Calculated properties

1. clean MgO(100), surface Mg atom (bonded to 3 O, and to F of the adsorbate; 0.6 Å above the adsorbate-free surface's top heavy atom) beside reacted F2 (split into 2 × F (on Mg)), 0.71 nm⁻² coverage: PBEsol ΔSCF on r2SCAN+rVV10 geometries (remark: its lab check passed, but had no case like this; other products may be lower) core-level Mg 2p3/2 binding-energy shift (relative to the substrate's own line) 1.20 eV